DFT results

Compound & Symmetry & Theory & Result \\
\hline
Ru$_{3}$W & P$\bar{6}$m2 & r²SCAN & average volume per atom 14.1 Å³ per atom \\
Sn$_{11}$Ni$_{10}$K$_{18}$O$_{40}$ & P1 & r²SCAN+U & formation energy per atom -1.68 eV per atom \\